DFT results

compound	symmetry	functional	formation energy [eV/atom]
BiScIrO6	P2	r2SCAN+rVV10	-1.8
MnFeHfN3	C2/m	r²SCAN	-0.9
Cu₅GaO₄	C2, monoclinic	r²SCAN	-0.7
SrSnP₂	P2₁2₁2₁, orthorhombic	r2SCAN+rVV10	-0.7